First-principles data

Mg3AuAl4(HPO4)4(PO4)4·8H2O (space group P1), (1-11) surface | r2SCAN meta-GGA (remark: perhaps lowered by a distortion) | E<sub>surf</sub>: 0.60 J m-2